DFT results

compound, space group, theory, calculated band gap [eV]
monoclinic Rh4 Sn3 Te1, Pm, hybrid DFT (HSE06), 0.00
monoclinic Pd5 Pt1, C2/m, hybrid DFT (HSE06), 0.00
orthorhombic Cu2 F6 In1, Pnnm, hybrid DFT (HSE06), 0.51
rhombohedral Mn1 Se2, R-3m, hybrid DFT (HSE06), 0.00
rhombohedral Al3 F12 K1 Rb2, R-3m, hybrid DFT (HSE06), 9.23
LiAg2CaBr6, P-1, hybrid DFT (HSE06), 0.37
monoclinic Mo1 Na2 O12 Te4, C2/c, hybrid DFT (HSE06), 3.69
orthorhombic Cs1 La2 Li1 S4, Cmcm, hybrid DFT (HSE06), 2.84
monoclinic C16H12O5Zn, P2/c, hybrid DFT (HSE06), 2.66
tetragonal Ag1 Cu2 Sb1 Se4, I-42m, hybrid DFT (HSE06), 0.28
triclinic C24H24I2S2Si2, P-1, hybrid DFT (HSE06), 1.75
Ni9AlAs2, P4/mmm, DFT (r2SCAN), 0.00
rhombohedral Br6 Ge1 Mn1 Na2, R3, hybrid DFT (HSE06), 3.63
SrP2TeO8, P21/c, hybrid DFT (HSE06), 5.81
tetragonal F6 Hg1 Na1 Tl1, P4_2nm, hybrid DFT (HSE06), 3.47
MgAuSb, F-43m, hybrid DFT (HSE06), 0.00
HfZrPt, Pnma, DFT (r2SCAN), 0.00
monoclinic Cr1 Hf2 Mg3 N6, C2/m, hybrid DFT (HSE06), 0.49
tetragonal Cl5 Ge2 K1, I4/mcm, r2SCAN+rVV10, 2.81
CaNiPd3O8, R-3m, hybrid DFT (HSE06), 2.92
rhombohedral Co1 Fe4 Mg1 O8, R3m, hybrid DFT (HSE06), 2.08
orthorhombic Au1 In1 Pd3, Cmcm, hybrid DFT (HSE06), 0.00
cubic ordered Zr0.5Ti0.5Zn2, F-43m, DFT (r2SCAN), 0.00
In3ZrSe6, P21/m, hybrid DFT (HSE06), 0.00